Computed values

hexagonal Mg3Y3Cu2Ga(10-10) surface (P-62m, hexagonal), 6.4 Å thin film by r2SCAN+D3(BJ)-ATM -> density of states within about 0.2 eV of the Fermi level 0.939 states/eV per atom